vdW-DF2 predicts that Hf2PdAl3 (P6_3/mmc, hexagonal) has a DOS near EF (about ±0.4 eV) of 0.804 states/eV per atom.
MS-PBEl predicts that S_Te (site 1 of 2) in Ta2WSe4Te2 (P3m1, trigonal) (sublattice concentration 1/8) (remark: doubtful: the cells may differ in a second way, such as a distortion that only some of them made, so their differences needn't come from the stated change) has a DOS near EF (about ±0.4 eV) of 0.516 states/eV per atom.
DFT (r2SCAN) predicts that ordered Ni2Sn0.5Ge0.5S4 (F-43m, cubic) has a DOS near EF (about ±0.4 eV) of 0.723 states/eV per atom and an alloy formation enthalpy from the Fd-3m parent compounds Ni2GeS4 and Ni2SnS4 of 6.362 meV atom⁻¹.
PET-OMat-S (machine-learned potential) gives Sr4AuGa (P4/mmm, tetragonal) an average volume per atom of 37 Å3/atom.